Q: What does PBEsol ΔSCF on r2SCAN+rVV10 geometries give for a surface Ti atom (bonded to 5 N, and to S of the adsorbate; 0.1 Å below the adsorbate-free surface's top heavy atom) beside intact adsorbed MeSH on pristine TiN(100) (coverage 0.86 per nm²) (remark: its lab check passed, but had no case like this)?
A: The Ti 2p3/2 chemical shift referenced to the substrate's own Ti 2p3/2 line is 0.05 eV.

Q: What does PBEsol ΔSCF on r2SCAN+rVV10 geometries give for a surface Ti atom (bonded to H and 8 Si, and to Si of the adsorbate; level with the adsorbate-free surface's top heavy atom) beside reacted SiH2Cl2 (split into SiH2 (on Si and Ti) and 2 × Cl (on Ti)) on bare C54-TiSi2(001) (coverage 0.64 per nm²) (remark: its lab check passed, but had no case like this; the thin slab distorts; the surface is metastable, as it has a lower form; other products may be lower)?
A: The Ti 2p3/2 chemical shift referenced to the substrate's own Ti 2p3/2 line is 0.43 eV.